First-principles data

## hexagonal close-packed yttrium, (10$\bar{1}$1) facet, 5.4 Å film
GGA-PBEsol results
surface formation energy: 1.04 J m⁻²

## AlB$_3$N$_2$P$_2$ (Cm), (010) facet, 4.6 Å film
r²SCAN results
surface formation energy: 0.94 J m⁻²

## Bi$_3$SbTe$_6$ (Cm), atomically thin sheet, 2 layers
HSE06@PBE results
remark: doubtful
electron affinity χ: 4.23 eV

## Hf$_2$Ge$_3$SiN$_8$ (Pm)
r²SCAN results
theoretical energy gap: 2.24 eV

## α-PbO2-type germanium oxide, (001) facet, 7.2 Å film
HSE06@PBE results
theoretical direct band gap: 3.822 eV
experiment: bulk GeO2 (rutile, P42/mnm): band gap = 4.6 eV

## CdHgTe2 (R3m), (11-20) surface, 7.1 Å film
HSE results
ionisation energy: 5.58 eV

## ZrTiN$_2$ (P4/mmm), under +1.5% of biaxial strain in the (001) plane
GGA-PBEsol results
length of lattice vector a: 3.167 Å
c lattice constant: 4.377 Å

## GaAlNSb (P222$_1$)
HSE03 results
theoretical energy gap: 0.00 eV

## Ni2TlS2 (I4/mmm), (101) surface, 3.6 Å film
SevenNet-l3i5 (machine-learned potential) results
surface formation energy: 0.26 J m⁻²

## AgCu$_7$O$_4$ (P2/m), neutral Cu self-interstitial, 24-atom cell, from the pure elements
PET-OMAD-S+D3(BJ) (machine-learned potential) results
defect formation energy: 1.09 eV

## titanium sesquioxide (R$\bar{3}$c), (0001) facet, 4.6 Å film
DFT-LDA results
work function Φ: 3.64 eV
experiment: Ti2O3 (R-3c): work function = 3.9 eV (single crystal, (10-12) face, UHV cleaved)

## SnSSe (P3m1), atomically thin sheet, 4 layers
LAK results
CBM effective mass: 0.38 m₀